Simulation summary

crystal; symmetry; system; functional; remark; result
Fe2 Ni1 Pt3; No. 123; -; r2SCAN+rVV10; -; net magnetic moment 1.39 μB per atom
B2 PdAl; Pm-3m; -; LDA (VWN); -; density of states within about 0.4 eV of the Fermi level 0.321 states/eV per atom
Co2Ir2Rh; P4/m; 1 + 1 superlattice; PET-OMat-S (machine-learned potential); -; volume 13.0 Å³ per atom
ordered GaP0.5As0.5; No. 8; -; GGA-PBEsol; -; volume 21.3 Å³ per atom
Pt1 Sn1 Zr2; No. 12; superlattice with 4/4 periodicity; HSE; doubtful: it includes the strain energy of another functional's geometry; formation energy -0.85 eV per atom
ordered Hf0.5Ti0.5V3; No. 99; superlattice with 1/1 periodicity; PET-MAD-S 1.6 (machine-learned potential); -; bulk modulus 115 GPa
FeCoZnSi; P4/mmm; 1 + 1 superlattice; WC; -; density of states within about 0.4 eV of the Fermi level 0.952 states/eV per atom
Li1 Se2 Sm1; No. 166; -; PBEsol+SOC; -; net magnetic moment 1.24 μB per atom